DFT results

formula  system  functional  remark  in-plane rigid-layer mode frequency [cm-1]  layer-breathing mode (LBM) frequency for rigid layers [cm-1]
a bilayer of BiTeCl (Te-Bi-Cl from the bottom) on BiTeCl (Cl-Bi-Te from the bottom) in AcB CbA stacking  sites lettered from the bottom, anions in capitals  optB86b-vdW  not checked against measurements  12.1  24.6